Simulation summary

GGA-PBEsol gives Ti4N4SO (Cm) (remark: doubtful: the cell and its end members may not have kept one structure) an E_mix (ref. Ti2N2O and Ti2N2S, both Cmc21) of 3.342 meV atom⁻¹.